Simulation summary

- Mg substituting for Rh at the Σ5 (310)[001] symmetric tilt grain boundary in CsCl-type RhAl, substituting on the most compressed Rh site, one solute atom per 0.84 nm²: DFT (r2SCAN) (remark: not checked against measurements) solute segregation energy, referenced to a substitutional site in bulk RhAl (negative values favour segregation) -0.20 eV